DFT results

Crystal & Symmetry & Functional & Remark & Energy of mixing from Mg3HgSSe3 and Zn3HgSSe3 in the Pm structure [meV/atom] \\
\hline
MgZn$_{2}$HgSSe$_{3}$ & Pm & r²SCAN & doubtful: it includes the strain energy of another functional's geometry & 2.177 \\